Computed values

HSE06 on r2SCAN geometries gives an O atom (bonded to 3 In; 3.23 Å from the defect) at an O vacancy holding one H (charge +1; as H on metal; the missing O was bonded to 1 In, 1 Ga and 1 Zn; nearest metals Ga at 2.0 Å, Zn at 2.0 Å, In at 2.5 Å, Zn at 3.2 Å and In at 3.4 Å) in amorphous form of InGaZnO4 (remark: such values missed their lab check; a learned potential made the glass) a quadrupole coupling C_Q of ¹⁷O of 5.38 MHz.